We ran rev-vdW-DF2 on the reaction Ir(MeCp)(chd)* → Ir(cyclo[C(CH2)CHCHCHCH])(chd)* + H* on Ir(211) precovered with 7.7 O per nm² (1.82 nm² cell, chd: 1,3-cyclohexadiene) and found that its C-H separation at the saddle point for the dissociating bond is 1.47 Å, its transition-state imaginary-mode wavenumber with immobile slab atoms, sign dropped is 679 cm⁻¹, its net Bader charge on the adsorbate in the activated complex is 0.52 e and its ZPE(TS) − ZPE(reactant state) is -0.14 eV.